Co2O(PO4) (P4122) | a study of an altermagnet's splitting in HSE06 (with r²SCAN+U's k-mesh correction) (remark: from a coarse k-mesh) | HSE06-calculated average altermagnetic (AM) splitting of opposite-spin bands: 0.090 eV